crystal  case  method  remark  E_removal (easiest site found, any ligands from the surface) [eV]
germanium (100)-(2×1) with a single hydrogen on each dimer atom, after 6.3 H per nm² are replaced by bromine  removal of one surface atom as GeBr4(g), simulation cell with a 1.28 nm² cross-section parallel to the surface  RPBE//r2SCAN+rVV10  not checked against measurements; an upper bound  2.46